First-principles data

## wurtzite gallium nitride [P6_3mc], P_N–Mn_Ga pair, charge state +2, C_3v symmetry
PBEsol at r2SCAN's lattice results
bond length P-Mn (at the defect): 2.122 Å